Calculated properties

- gaseous GaF2(OH), name: difluoro(hydroxo)gallium: binary-encounter-Bethe (BEB) theory on G0W0 levels//ωB97X-D3(BJ) (remark: not checked against measurements) electron energy E_max at peak ionization cross section 113 eV
- Ir growth on Ir(100) by thermal ALD with sequential exposures to Ir(hexafluoroacetylacetonate)(CO)₂ and Si₂H₆, doses: 10 Pa for 2 s then 100 Pa for 10 s, with 5 s purges, hfac: hexafluoroacetylacetonate: a mean-field microkinetic model on r²SCAN+rVV10//rev-vdW-DF2 (worse than guessing on published processes) (remark: this model missed its lab check; the model has no sink for the precursor's carbon, so any that stays limits growth; no growth of Ir, with solid SiO2 favoured; that may be false, as this functional puts deposition too far uphill) net growth per cycle (GPC) of Ir at 100 °C 0.00 atoms/nm²
- CO₂ adsorbed on OH/H₂O-terminated GaN(0001), 3 OH and 1 H₂O per 4 top Ga atoms, coverage 0.95 per nm², reacted: CHO3 (with OH from the surface, on Ga): RPBE-D3//r²SCAN+rVV10 (remark: not checked against measurements; the slab has an unscreened polarization field; the surface is metastable, as it has a lower form; other products may be lower) ΔE_ads, reactive, from the gas phase (exothermic < 0) -0.02 eV
- amorphous form of In₂O₃, In atom (bonded to 6 O; 3.41 Å from the defect) at interstitial H (charge -1; as H on metal; nearest metals In at 1.9 Å, In at 2.0 Å, In at 2.9 Å, In at 3.3 Å and In at 3.4 Å): HSE06 on r²SCAN geometries (remark: such values missed their lab check, which had only other elements; a learned potential made the glass; the structure isn't a minimum in HSE06; usually not the lowest form at this charge) ¹¹⁵In quadrupolar coupling constant C_Q 111 MHz
- reaction Al(N(CH3)2)(Me-amd)* → Al(N(CH3)2)* + Me-amd* on Al-terminated Ni2Al3(10-11), Me-amd: N,N'-dimethylacetamidinate: harmonic transition-state theory on r²SCAN+rVV10//rev-vdW-DF2 (remark: the same calculation in rev-vdW-DF2 missed its lab check on barriers) log10 k_fwd (s⁻¹) at 200 °C 4.6, log10 k_fwd (s⁻¹) at 300 °C 6.2, log10 k_fwd (s⁻¹) at 400 °C 7.3, common logarithm of the rate constant of the back reaction in s⁻¹ per site, at 300 °C and unit coverages 3.9
- silicon [No. 194], Hf on Si's site at the I3 (T2) stacking fault on (0001), q = 0, with respect to the same defect in the bulk: HSE06 on r²SCAN geometries (VASP) (remark: not checked against measurements; a lower structure may be missing) E_seg (hexagonal stacking, 1.2 Å from the fault midplane) 0.236 eV, E_seg (cubic stacking, 2.0 Å from the fault midplane) -0.025 eV
- the aqueous oxidation of the Ge-Ge bond of Ge(OH)2-Ge on an edge of a ten-atom cage cut from germanium and capped with H, as on a (100) face (a cluster model of germanium) by peracetic acid, 3 further explicit waters, etchant at 1 mol/L, multistep oxidation: PBE0-D3(BJ)/SMD//B3LYP-D4 (remark: this method missed its lab check) free energy of the pre-reaction complex with respect to the isolated reactants at 25 °C 10.1 kJ mol⁻¹, free energy of TS1 with respect to the isolated reactants at 25 °C (Ge–O formation with 2 H transfers) 71.5 kJ mol⁻¹, free-energy difference at 25 °C (first intermediate, an adduct, minus separated reactants) 68.1 kJ mol⁻¹, Gibbs energy ΔG of transition state 2 (transfer of hydrogen) relative to the infinitely separated reactants at 25 °C 68.8 kJ mol⁻¹, Gibbs free energy change from the separated reactants to the second intermediate, an adduct, at 25 °C 35.1 kJ mol⁻¹, Gibbs energy of the third transition state relative to the separated reactants (2 Ge-O bonds form, Ge-Ge breaks and O-O breaks, 25 °C) 82.2 kJ/mol
- gaseous Ni(OAc), name: (acetato)nickel: CCSD(T)//ωB97X-D3(BJ) (remark: not checked against measurements; a ground state's spin is unsure; this method's vertical and adiabatic electronic energies are in an impossible order, so at least one is poor) EA_ad 0.50 eV